- vanadium aluminum carbide V₂AlC [P6₃/mmc], In-for-vanadium substitution: DFT (r2SCAN) local magnetic moment on In 0 μB, V_rel 9.7 Å³, minimum In-C distance 2.33 Å, minimum In-Al distance 2.66 Å, minimum In-V distance 2.91 Å